Calculated properties

Formula  Case  Theory  Remark  Diffusion activation energy of the defect (charge state +2, 100–400 °C) [eV]  log10 of the diffusion prefactor in cm²/s (charge +2, 100 to 400 °C)
an O vacancy in amorphous In-Ga-Zn oxide (In:Ga:Zn = 10:1:1)  177-atom sample no. 7  DD-PBE0 + transition-state theory with r2SCAN prefactors  a learned potential made the glass; not checked against measurements; the highest saddle's energy is only estimated; corrected for the glass's own relaxation  1.12  -2.5